Computed values

According to DFT-r2SCAN, the (101) face of tetragonal Sr4 Zn1 [I4/m, tetragonal] (3.7 Å film) has a mean NN distance of 3.156 Å, a distance between the top and bottom atomic planes of the slab of 3.009 Å and a shortest interatomic distance of 3.090 Å.